First-principles data

titanium monosilicide (TiSi) (Pnma, no. 62), S at a vacancy trap on the Ti sublattice, S coordinated by 1 Si and 4 Ti, host Si displaced from the lattice sites by PBEsol on rescaled r2SCAN geometries (remark: not checked against measurements) => binding energy of interstitial S to the vacancy (positive if they attract, without zero-point energy) 2.98 eV, binding energy of interstitial S to the vacancy (positive if they attract, with zero-point energy from r2SCAN) 2.99 eV
NbAl3 (I4/mmm), S trapped at a vacancy of Nb, S next to 8 Al by DFT-r2SCAN (remark: not checked against measurements) => binding energy of interstitial S to the vacancy (positive if they attract, without zero-point energy) 4.19 eV, binding energy of interstitial S to the vacancy (positive if they attract, with zero-point energy) 4.22 eV
tungsten disilicide (WSi2) (I4/mmm, no. 139), S at a vacancy trap on the W sublattice, S coordinated by 5 Si by RPBE on rescaled r2SCAN geometries (remark: not checked against measurements) => binding energy of interstitial S to the vacancy (positive if they attract, without zero-point energy) 4.60 eV, binding energy of interstitial S to the vacancy (positive if they attract, with zero-point energy from r2SCAN) 4.63 eV
dititanium nitride (Ti2N) (P42/mnm, no. 136), S at a vacancy trap on the N sublattice, S coordinated by 6 Ti by RPBE on rescaled r2SCAN geometries (remark: not checked against measurements; the lowest interstitial has a host atom off its site, which may take a high barrier to reach; in the undisturbed crystal it would dissolve less, bind to vacancies more strongly and perhaps move faster) => binding energy of interstitial S to the vacancy (positive if they attract, without zero-point energy) 1.88 eV, binding energy of interstitial S to the vacancy (positive if they attract, with zero-point energy from r2SCAN) 1.88 eV